Calculated properties

| compound | space group | case | theory | remark | result |
|---|---|---|---|---|---|
| solid Fe(C9H11O)(C5H5) (C9H11O has SMILES CCCC([O-])=C1C=CC=C1) | - | molecular crystal, space group P212121, 4 formula units per primitive cell | rev-vdW-DF2 | - | mass density 1.511 g/cm3; shortest lattice parameter 5.644 Å; intermediate lattice parameter 9.851 Å; maximum cell length 20.252 Å; lowest zone-center optical phonon frequency 26 cm-1 |
| MgO | Fm-3m | N on O's site next to Ti on Mg's site, charge +2, spin 1/2, about C2v symmetry, nucleus: Ti with 5 O at 1.98 to 2.01 Å and 1 N at 2.00 Å, part of the defect, 2.0 Å from the atom with the most spin | PBEsol on HSE06 geometries | transition-metal guests' couplings missed their lab check | isotropic part of the ⁴⁷Ti hyperfine tensor 3.53 MHz; A_dip(⁴⁷Ti) (A∥ = A_iso + 2A_dip) -0.21 MHz |
| amorphous In-Ga-Zn-O (In:Ga:Zn = 2:1:3) | - | O atom (bonded to 3 In and 1 Zn; 3.15 Å from the defect) at an O vacancy (charge 0; the missing O was bonded to 2 In and 1 Zn; nearest metals In at 2.0 Å, Zn at 2.3 Å, In at 2.6 Å, Zn at 2.6 Å and In at 3.0 Å) | r2SCAN meta-GGA | not checked against measurements; a learned potential made the glass; it may ionize in a larger cell; with the core hole its sign may differ | initial-state O 1s core-level binding energy shift relative to the O average in the defect-free film 0.14 eV; initial-state chemical shift of the O 1s XPS binding energy from the same atom's defect-free value 0.00 eV |
| Mo | No. 229 | substitutional Cl-Cl pair on Mo sites, 108-site supercell | r2SCAN meta-GGA | this method missed its lab check on indium's pairs in Cu and Ag; the two sharing one site, which wasn't tried, may be lower | binding energy of the lowest-energy configuration found (positive = attractive) 1.095 eV |
| alpha-Al₂O₃ | - | Ge-La pair (Ge(Al)–La(Al)), charge +2, spin 1/2, about C1 symmetry, nucleus: Al with 6 O at 1.78 to 2.24 Å, 2.24 Å from the atom with the most spin | HSE06 hybrid DFT | the isotropic part lacks core polarization | isotropic ²⁷Al HFCC -20.1 MHz; ²⁷Al anisotropic hyperfine constant b (A∥ = a + 2b) -0.35 MHz |
| InAlP2 (P-4m2) with Be on 6.25% of the In sites (6.8×10²⁰ cm⁻³) | - | ordered alloy, periodic array of neutral dopants, at the undoped r2SCAN lattice, no spin-orbit coupling | TASK on r2SCAN geometries | not checked against measurements | free holes per dopant 1 |
| amorphous In-Ga-Zn-O (In:Ga:Zn = 1:3:2) | - | In atom (bonded to 5 O; to 6 O without the defect; 3.57 Å from the defect) at an O vacancy (charge +2; the missing O was bonded to 3 Ga; nearest metals Ga at 1.9 Å, Ga at 2.1 Å, Ga at 2.4 Å, Ga at 3.3 Å and Ga at 3.3 Å) | r2SCAN meta-GGA | such values missed their lab check, which had only other elements; a learned potential made the glass; includes a lasting rearrangement of the glass | ¹¹⁵In nuclear quadrupole coupling constant (C_Q) -284 MHz; asymmetry ηQ of the quadrupole coupling tensor 0.65 |
| the reaction Ti(CH3)2* → Ti(CH3)* + CH3* on Si/Ti-terminated Ti5Si3(0001) | - | - | harmonic transition-state theory on r2SCAN+rVV10//rev-vdW-DF2 | the same calculation in rev-vdW-DF2 missed its lab check on barriers; run without spin, with rev-vdW-DF2's change with spin added; the program warned about an electronic state | log10(kf/s⁻¹) at 200 °C 5.1; log10(kf/s⁻¹) at 300 °C 6.4; log10(kf/s⁻¹) at 400 °C 7.3; log10 kb (s⁻¹ per site, unit coverages) at 300 °C 2.2 |
| zinc-blende InP | F-43m | N on P's site next to Si on In's site, charge +1, atom: P with 1 Si at 2.34 Å and 3 In at 2.61 to 2.66 Å, 2.3 Å from the defect | PBEsol ΔSCF on r2SCAN geometries | such values missed their lab check, which had only other elements; one k-point can split like atoms by about 0.3 eV | ΔBE(P 2p) vs. defect-free bulk 0.53 eV |
| ordered Mg₀.₇₅Cd₀.₂₅Te | No. 215 | Be substituting for Mg, an ordered alloy, with the pure elements as reservoirs | HSE06 hybrid DFT | not checked against measurements | E_form (EF at midgap) 1.36 eV; stable charge state q at midgap EF 0.00 e; defect formation energy of the 0 charge state for EF at the valence band edge 1.36 eV |
| Pca2₁ Hf₀.₅Zr₀.₅O₂ with Al on 9.38% and V on 9.38% of the cation sites | - | stress-free, one quasi-random Hf13Zr13Al3V3O64 cell | r2SCAN+rVV10 | - | mean Al charge state from Bader partitioning, positive for electron loss 2.59 e; mean Hf charge state from Bader partitioning, positive for electron loss 2.73 e; mean Zr charge state from Bader partitioning, positive for electron loss 2.69 e; mean V charge state from Bader partitioning, positive for electron loss 2.36 e; mean O charge state from Bader partitioning, positive for electron loss -1.33 e |
| Ta diffusion along the symmetrical [11̄0] tilt boundary (Σ = 3, (111) boundary plane) in face-centred cubic Cu | - | - | RPBE | the same calculation in r2SCAN missed its lab check | sum of migration energy along [11̄0] and any defect formation energy 1.71 eV; sum of migration energy along [112̄] and any defect formation energy 1.71 eV; activation energy in the easiest direction minus the bulk value -0.05 eV; activation energy of the triple product sδD_gb minus that of bulk diffusion (easiest direction) -0.07 eV |